Calculated properties

When Ta10Ge7 (P-31m) is calculated with r²SCAN, the occupation n_5d per Ta atom is 4.1, the Ta 5d-band center vs. EF (occupied states) is -2.96 eV, the occupation n_4s per Ge atom is 1.3, the Ge 4s-band center vs. EF (occupied states) is -10.16 eV, the occupation n_4p per Ge atom is 2.9 and the Ge 4p-band center vs. EF (occupied states) is -4.32 eV.
When MgNiPd2 (P4/mmm) is calculated with r²SCAN, the occupation n_3d per Ni atom is 8.8, the Ni 3d-band center vs. EF (occupied states) is -1.63 eV, the occupation n_4d per Pd atom is 9.5 and the Pd 4d-band center vs. EF (occupied states) is -3.24 eV.
When Mg2CuZn2 (Cmc21) is calculated with r²SCAN, the occupation n_3d per Cu atom is 9.8, the Cu 3d-band center vs. EF (occupied states) is -3.39 eV, the occupation n_3d per Zn atom is 10 and the Zn 3d-band center vs. EF (occupied states) is -7.70 eV.
When Li2CaZrF8 (I-4) is calculated with r²SCAN, the occupation n_4d per Zr atom is 1.4, the mean energy of the filled zirconium 4d states measured from the valence band edge is -2.76 eV, the occupation n_2p per F atom is 5.7 and the mean energy of the filled fluorine 2p states measured from the valence band edge is -1.43 eV.
When Rb3Ag2SnCl9 (P-3m1) is calculated with r2SCAN+rVV10, the occupation n_5p per Sn atom is 1.8, the occupation n_3p per Cl atom is 5.6 and the Cl 3p-band center vs. EF (occupied states) is -3.20 eV.
When Tl2LaMnBr8 (P-1) is calculated with r2SCAN+U+rVV10, the occupation n_3d per Mn atom is 5.1, the mean energy of the filled manganese 3d states measured from the valence band edge is -4.03 eV, the occupation n_4p per Br atom is 5.4 and the mean energy of the filled bromine 4p states measured from the valence band edge is -1.79 eV.
We ran r²SCAN on InSn4 (Cmmm) and found that its occupation n_5s per In atom is 1.3, its In 5s-band center vs. EF (occupied states) is -4.85 eV, its occupation n_5p per In atom is 1.8, its In 5p-band center vs. EF (occupied states) is -3.38 eV, its occupation n_5s per Sn atom is 1.6 and its Sn 5s-band center vs. EF (occupied states) is -6.85 eV.
When NdCrAsO (P4/nmm) is calculated with r²SCAN, the occupation n_5d per Nd atom is 1.5, the Nd 5d-band center vs. EF (occupied states) is -4.05 eV, the occupation n_3d per Cr atom is 5.0, the Cr 3d-band center vs. EF (occupied states) is -1.95 eV, the occupation n_4s per As atom is 1.6 and the As 4s-band center vs. EF (occupied states) is -11.04 eV.
We ran r2SCAN+rVV10 on VMoSe2S2 (P-6m2) and found that its occupation n_3d per V atom is 3.7, its V 3d-band center vs. EF (occupied states) is -2.86 eV, its occupation n_4d per Mo atom is 5.2, its Mo 4d-band center vs. EF (occupied states) is -2.68 eV, its occupation n_4p per Se atom is 4.2 and its Se 4p-band center vs. EF (occupied states) is -3.19 eV.
When La3AuGa3Ge2 (P-62m) is calculated with r²SCAN, the occupation n_5d per La atom is 2.2, the La 5d-band center vs. EF (occupied states) is -2.54 eV, the occupation n_4f per La atom is 0.2, the La 4f-band center vs. EF (occupied states) is -1.89 eV, the occupation n_5d per Au atom is 9.4 and the Au 5d-band center vs. EF (occupied states) is -5.43 eV.
When YMgGaGe2 (P3m1) is calculated with r²SCAN, the occupation n_4s per Ge atom is 1.4, the Ge 4s-band center vs. EF (occupied states) is -8.99 eV, the occupation n_4p per Ge atom is 3.4 and the Ge 4p-band center vs. EF (occupied states) is -2.77 eV.
When Ba3Ge4Si2 (C2/m) is calculated with r²SCAN, the occupation n_5p per Ba atom is 6.0, the Ba 5p-band center vs. EF (occupied states) is -13.88 eV, the occupation n_4s per Ge atom is 1.5, the Ge 4s-band center vs. EF (occupied states) is -8.48 eV, the occupation n_4p per Ge atom is 3.3 and the Ge 4p-band center vs. EF (occupied states) is -2.75 eV.
We ran r²SCAN on MoCo2 (Cmcm) and found that its occupation n_4d per Mo atom is 5.4, its Mo 4d-band center vs. EF (occupied states) is -2.99 eV, its occupation n_3d per Co atom is 7.7 and its Co 3d-band center vs. EF (occupied states) is -2.46 eV.
When NbNiRhIr (Pmmm) is calculated with r²SCAN, the occupation n_4d per Nb atom is 4.1, the Nb 4d-band center vs. EF (occupied states) is -3.67 eV, the occupation n_3d per Ni atom is 8.7, the Ni 3d-band center vs. EF (occupied states) is -2.17 eV, the occupation n_4d per Rh atom is 8.2 and the Rh 4d-band center vs. EF (occupied states) is -3.25 eV.
We ran r²SCAN on La2Au5Al3 (Ibam) and found that its occupation n_3p per Al atom is 2.4 and its Al 3p-band center vs. EF (occupied states) is -3.11 eV.
When La4AsN2Te2 (C2/m) is calculated with r2SCAN+rVV10, the occupation n_5d per La atom is 1.8, the mean energy of the filled lanthanum 5d states measured from the valence band edge is -2.40 eV, the occupation n_4f per La atom is 0.2, the mean energy of the filled lanthanum 4f states measured from the valence band edge is -1.18 eV, the occupation n_4s per As atom is 1.6 and the mean energy of the filled arsenic 4s states measured from the valence band edge is -9.40 eV.
We ran r²SCAN on HfZrTiNi4As4 (Pm) and found that its occupation n_3d per Ni atom is 8.9, its Ni 3d-band center vs. EF (occupied states) is -2.32 eV, its occupation n_4s per As atom is 1.5, its As 4s-band center vs. EF (occupied states) is -12.31 eV, its occupation n_4p per As atom is 3.8 and its As 4p-band center vs. EF (occupied states) is -4.52 eV.
We ran r²SCAN on CaPd6Sb (P4/mmm) and found that its occupation n_4d per Pd atom is 9.4, its Pd 4d-band center vs. EF (occupied states) is -2.55 eV, its occupation n_5s per Sb atom is 1.6, its Sb 5s-band center vs. EF (occupied states) is -9.72 eV, its occupation n_5p per Sb atom is 3.0 and its Sb 5p-band center vs. EF (occupied states) is -4.99 eV.
When MgCrON (P4/mmm) is calculated with r²SCAN, the occupation n_3d per Cr atom is 4.3, the Cr 3d-band center vs. EF (occupied states) is -2.97 eV, the occupation n_2p per O atom is 5.1, the O 2p-band center vs. EF (occupied states) is -5.94 eV, the occupation n_2p per N atom is 4.7 and the N 2p-band center vs. EF (occupied states) is -2.35 eV.
We ran r2SCAN+rVV10 on (H3O)CdCl3 (Pnma) and found that its occupation n_4d per Cd atom is 10, its mean energy of the filled cadmium 4d states measured from the valence band edge is -6.47 eV, its occupation n_2p per O atom is 4.8, its mean energy of the filled oxygen 2p states measured from the valence band edge is -6.98 eV, its occupation n_1s per H atom is 0.4 and its mean energy of the filled hydrogen 1s states measured from the valence band edge is -8.31 eV.
We ran r2SCAN+rVV10 on Ba2Au4BiSb3 (P-4m2) and found that its occupation n_6p per Bi atom is 3.6, its Bi 6p-band center vs. EF (occupied states) is -3.24 eV, its occupation n_5s per Sb atom is 1.8, its Sb 5s-band center vs. EF (occupied states) is -9.57 eV, its occupation n_5p per Sb atom is 3.9 and its Sb 5p-band center vs. EF (occupied states) is -3.26 eV.
When Ba3Mn2RuO9 (R3m) is calculated with r2SCAN+U, the occupation n_5p per Ba atom is 5.9, the mean energy of the filled barium 5p states measured from the valence band edge is -12.23 eV, the occupation n_3d per Mn atom is 4.8, the mean energy of the filled manganese 3d states measured from the valence band edge is -5.24 eV, the occupation n_4d per Ru atom is 5.8 and the mean energy of the filled ruthenium 4d states measured from the valence band edge is -4.10 eV.
We ran r²SCAN on La2Pd3AuSi4 (P-4m2) and found that its occupation n_5d per La atom is 2.3, its La 5d-band center vs. EF (occupied states) is -2.63 eV, its occupation n_4f per La atom is 0.2, its La 4f-band center vs. EF (occupied states) is -2.08 eV, its occupation n_4d per Pd atom is 9.2 and its Pd 4d-band center vs. EF (occupied states) is -3.99 eV.
When SrCaF4 (R-3m) is calculated with r²SCAN, the occupation n_2p per F atom is 5.8 and the mean energy of the filled fluorine 2p states measured from the valence band edge is -1.11 eV.
We ran r²SCAN on La2Pt4GaP3 (P-4m2) and found that its occupation n_5d per La atom is 2.2, its La 5d-band center vs. EF (occupied states) is -3.11 eV, its occupation n_4f per La atom is 0.2, its La 4f-band center vs. EF (occupied states) is -2.21 eV, its occupation n_5d per Pt atom is 8.8 and its Pt 5d-band center vs. EF (occupied states) is -4.03 eV.
We ran r2SCAN+rVV10 on C16H12F3NO3 (P-1) and found that its occupation n_2p per N atom is 3.5, its mean energy of the filled nitrogen 2p states measured from the valence band edge is -6.49 eV, its occupation n_2p per F atom is 5.1 and its mean energy of the filled fluorine 2p states measured from the valence band edge is -5.77 eV.
We ran r²SCAN on Ca2Zn3Ga5 (P-4m2) and found that its occupation n_3d per Zn atom is 10, its Zn 3d-band center vs. EF (occupied states) is -7.51 eV, its occupation n_4s per Ga atom is 1.2, its Ga 4s-band center vs. EF (occupied states) is -6.44 eV, its occupation n_4p per Ga atom is 2.6 and its Ga 4p-band center vs. EF (occupied states) is -3.26 eV.
When Ca3Cu3(AsO4)4 (P21/c) is calculated with r2SCAN+U, the occupation n_3d per Cu atom is 9.2, the mean energy of the filled copper 3d states measured from the valence band edge is -3.14 eV, the occupation n_4s per As atom is 0.5, the mean energy of the filled arsenic 4s states measured from the valence band edge is -8.38 eV, the occupation n_4p per As atom is 1.2 and the mean energy of the filled arsenic 4p states measured from the valence band edge is -4.60 eV.
When GdFe5P3 (Pnma) is calculated with r²SCAN, the occupation n_5d per Gd atom is 2.6, the occupation n_4f per Gd atom is 7.1, the Gd 4f-band center vs. EF (occupied states) is -4.99 eV, the occupation n_3d per Fe atom is 6.8, the Fe 3d-band center vs. EF (occupied states) is -3.03 eV and the occupation n_3p per P atom is 3.9.
When CaNi2O4 (P2/c) is calculated with r2SCAN+U, the occupation n_3d per Ni atom is 8.1, the mean energy of the filled nickel 3d states measured from the valence band edge is -3.57 eV, the occupation n_2p per O atom is 5.1 and the mean energy of the filled oxygen 2p states measured from the valence band edge is -3.26 eV.
When Ba5Er8Zn4O21 (I4/m) is calculated with r²SCAN, the occupation n_5p per Ba atom is 5.9, the mean energy of the filled barium 5p states measured from the valence band edge is -11.08 eV, the occupation n_5d per Er atom is 1.3, the mean energy of the filled erbium 5d states measured from the valence band edge is -2.79 eV, the occupation n_3d per Zn atom is 9.9 and the mean energy of the filled zinc 3d states measured from the valence band edge is -4.93 eV.
When ThRh2Ge2 (I4/mmm) is calculated with r²SCAN, the occupation n_4s per Ge atom is 1.3, the Ge 4s-band center vs. EF (occupied states) is -9.61 eV, the occupation n_4p per Ge atom is 2.7 and the Ge 4p-band center vs. EF (occupied states) is -3.87 eV.